Computed values

| Compound | Space group | Theory | Remark | net spin moment [μB per atom] |
|---|---|---|---|---|
| Sr₃ZrO₅ | P-6m2, #187 | r²SCAN | - | 0.00 |
| YNiO(BO₃) | P2₁/c, #14 | r²SCAN+U | - | 0.00 |
| NiSnO3 | Pmn21 | r²SCAN+U+rVV10 | - | 0.00 |
| La₅Sb₄P | C2/m, #12 | r²SCAN+rVV10 | - | 0.00 |
| ErHfZnSi₂ | P4/mbm, #127 | r²SCAN | 4f moments left out | 0.00 |
| NiGa₃O₃ | Cm, #8 | r²SCAN | - | 0.00 |
| KFe2P4 | I4/mmm | r²SCAN | - | 0.00 |
| InTi3N3 | Pmmm | r²SCAN | - | 0.00 |
| SrFeSi₂O₆ | I4/m, #87 | r²SCAN+U | - | 0.00 |
| In₃B₄ | Pmmm, #47 | r²SCAN | - | 0.00 |
| Ta₄N | R-3m, #166 | r²SCAN | - | 0.00 |
| VMo2Cr | Cmme | r²SCAN | - | 0.00 |